DFT results

Calculations on SrHg3F8 (space group Pm-3m) with r²SCAN (remark: doubtful: the cell and its end members may not have kept one structure) yield a mixing enthalpy with respect to Fm$\bar{3}$m SrF$_2$ and Fm$\bar{3}$m HgF$_2$ of 6.516 meV atom⁻¹.